Simulation summary

formula  symmetry  system  method  remark  result
CsFeMoO5  Pnna  -  DFT-r2SCAN  -  net spin moment 0.00 μB per atom
MnTiO4  Pmn21  (011) surface  r²SCAN+U  may be polar  surface energy σ 1.40 J/m^2
Zr2MoO7  C2/c  -  r²SCAN+rVV10  -  volume 14.4 A^3/atom
IrSiO4  Cmmm  -  DFT-r2SCAN  -  ΔH_f -1.87 eV atom⁻¹
Fe2O(PO4)  C2/c  transition: Néel  HSE06 fit to orders  -  molecular-field Néel point (HSE06 fit to ordered spin states) 631 K; Curie–Weiss temperature Θ_CW from a spin-model fit to HSE06 energies of magnetic orders 195 K; magnon bandwidth from HSE06 energy mapping 140 meV; magnon velocity from HSE06 energy mapping 11.3 km s⁻¹
Nb4Mn8Sn3Ge  Pm-3m  double counting: fixed, bands: r2scan, kelvin: 600  r²SCAN+DMFT at 600 K with a fixed double counting  -  percentage of magnetic-ion-derived states at the poorer edge of the DMFT gap E_g, reported as 0 if E_g is zero or set by a wide band 0.00 %
zirconium monotelluride  I41md  (211)-oriented surface  DFT-r2SCAN  -  surface energy σ 1.11 J/m^2
Ta2Mn3Fe  Amm2  -  DFT-r2SCAN  -  ΔH_f -0.09 eV atom⁻¹
CuPtS2  P2/m  -  r²SCAN+rVV10  -  crystal density 7.67 g/cm3; energy relative to competing phases 74 meV/atom; atomisation energy per atom 4.43 eV atom⁻¹; DOS at E_F 0.11 per eV per atom
Ag3SbO3  R3c  -  r²SCAN+rVV10  -  net spin moment 0.00 μB per atom
Mn3SiC  Cmcm  -  DFT-r2SCAN  -  net spin moment 1.47 μB per atom
NH4CrCl3  Pnma  -  DFT-HSE06  -  calculated band gap E_g 1.01 eV
Sn2RuSe6  I4/mmm  -  r²SCAN+rVV10  -  ΔH_f -0.17 eV atom⁻¹
Cu2VS2  P-1  -  r²SCAN+rVV10  the magnetic order is undecided  net spin moment 0.37 μB per atom
Sc2Sn2O5  P4bm  -  r²SCAN+rVV10  -  calculated band gap E_g 1.25 eV
Mg3Rh2H12  R3  -  DFT-r2SCAN  -  volume 8.6 A^3/atom
Ni3Pd4Cu  P4mm  -  DFT-r2SCAN  -  crystal density 10.66 g/cm3; energy relative to competing phases 25 meV/atom; atomisation energy per atom 4.30 eV atom⁻¹; DOS at E_F 0.67 per eV per atom
In2SnTe  Pmma  start: HSE06  G0W0@HSE06 with spin-orbit coupling  -  energy margin of the topological classification (G0W0) 0.29 eV; E_inv (G0W0, negative for inverted bands) -0.93 eV; lasting inversion energy E_inv at the G_0W_0 level -0.29 eV
TmCrGe  P-6m2  -  DFT-r2SCAN  -  volume 20.1 A^3/atom
Pd5Ag2Si3  P4/mmm  -  DFT-r2SCAN  -  net spin moment 0.00 μB per atom
FeAlGe  P4/nmm  -  DFT-r2SCAN  -  crystal density 5.92 g/cm3; energy relative to competing phases 64 meV/atom; atomisation energy per atom 4.14 eV atom⁻¹; DOS at E_F 0.25 per eV per atom
Cs8Cu6MnF30  Fm-3m  -  r²SCAN+U  the magnetic order is undecided  largest local moment 2.52 μB; magnetic polarization J 0.02 T; min(E_non-FM) − E_FM 0.0 meV per magnetic atom
La4Zn5P  P21/m  -  DFT-r2SCAN  -  ΔH_f -0.64 eV atom⁻¹
Al3CrO6  R32  -  r²SCAN+U  -  shear modulus 151 GPa; Young's modulus (Y) 378 GPa
TiGeO4  Cmcm  -  DFT-r2SCAN  -  ΔH_f -2.44 eV atom⁻¹
CuAgBi  P3  -  r²SCAN+rVV10  -  volume 21.0 A^3/atom
RbBaLuTeO6  F-43m  -  DFT-HSE06  -  calculated band gap E_g 4.57 eV
Be2SiON2  Cmc21  -  AFQMC on cohesion (against r²SCAN)  -  AFQMC correction to the cohesive energy -0.03 eV atom⁻¹
NaLi3Ca3B21AsF  P4/mmm  -  r²SCAN+rVV10  -  ΔH_f -0.60 eV atom⁻¹
CaCuO2  I41/amd  -  r²SCAN+U  -  ΔH_f -1.98 eV atom⁻¹
CrNiSi  Cmcm  -  DFT-r2SCAN  -  shear modulus 115 GPa; Young's modulus (Y) 282 GPa
Ga2WN4  P3m1  -  DFT-r2SCAN  -  net spin moment 0.00 μB per atom